compound & symmetry & system & functional & remark & E$_{b}$ to the dislocation (q = +1, E$_{b}$ > 0 attractive) [eV] & E$_{b}$ to the dislocation (q = 0, E$_{b}$ > 0 attractive) [eV] & E$_{b}$ to the dislocation (q = -1, E$_{b}$ > 0 attractive) [eV] \\
\hline
SiC & P63mc & N on Si's site at the C core of the Frank partial of vacancy type, 4H polytype, Burgers vector 1/4[0001], line along ⟨11-20⟩, fault plane (0001), lowest core structure found, one defect per 12.3 Å of line & HSE06 on r2SCAN geometries & the same calculation in r2SCAN missed its lab check in Si; the clean core has a lower form, which was corrected for & 3.81 & 4.03 & 3.82 \\